| formula | system | functional | remark | result |
|---|---|---|---|---|
| α-cristobalite SiO₂(101) surface with 4.9 single silanol groups per nm² | band of the symmetric C-H stretch of CH3 bonded to C (one mode per cell) at the reacting site after the step O-H* + Hf(MeCp)2Me(OMe) → O-Hf(MeCp)Me(OMe)* + MeCpH, supercell cross-section 1.6 nm² | r2SCAN+rVV10 | not checked against measurements; the product may have lower forms | infrared intensity (per cell, field normal to the surface) 18 km/mol |
| amorphous InGaZnO4 with 6.9 OH per nm² | band of the O-H stretch of hydrogen-bonded OH bonded to Ga and In (the higher in wavenumber of 2 such; one mode per cell) at the reacting site before the step O-H* + O-SiH2(NEt2)* → (O)2SiH2* + HNEt2 (earlier: SiH2(NEt2)2 binds at O-H and loses NEt2 as HNEt2), 1.2 nm² cell | r2SCAN+rVV10 | not checked against measurements; one small patch, and a learned potential made the glass | infrared intensity (per cell, field normal to the surface) 11 km/mol |
| Ir(111) with no preadsorbed species | band of the Ir-H stretch of IrH bonded to 9 Ir (one mode per cell) at the reacting site before the step Cl* + H* → HCl (earlier: HCl dissociates at a bond to H), supercell cross-section 1.0 nm² | GGA-PBEsol | not checked against measurements | infrared intensity (per cell, field normal to the surface) 0.2 km/mol |
| β-Si3N4(0001) with 6.0 NH2 and 6.0 NH per nm² | band of the wag of NH2 bonded to Hf and Si (the 3rd highest in wavenumber of 3 such; one mode per cell) at the reacting site before the step N-H* + N-HfCl3* → (N)2HfCl2* + HCl (earlier: HfCl4 binds at N-H and loses Cl as HCl), 1.5 nm² cell | GGA-PBEsol | not checked against measurements; less sure, as it couples to atoms that were held; rough, from few k-points | infrared intensity (per cell, summed over both in-plane directions) 150 km/mol |